DFT results

monoclinic ZrO2 (P21/c), La on Zr's site next to a vacancy of O, charge 0, spin 1/2, on the O site with 3 Zr at a mean 2.09 Å, about C1 symmetry, nucleus: O with 3 Zr at 2.09 to 2.16 Å and 1 La at 3.13 Å, 4.63 Å from the atom with the most spin | HSE06 | l = 1 component of the spin population in the atom's PAW sphere: 0.008 electrons